MoIr₂Al intermetallic (P4/mmm) was studied in HSE06, where its electronic density of states near the Fermi level (within about 0.4 eV) equals 0.232 states/eV per atom.

Within optPBE-vdW, the magnesium rhodium cobalt boride Mg₂Rh₅CoB₂ (P4/mbm) is found to have an electronic density of states near the Fermi level (within about 0.4 eV) of 0.582 states/eV per atom, a DOS spin polarization near E_F of -34.66 % and a largest on-site spin moment of 2.002 μ_B.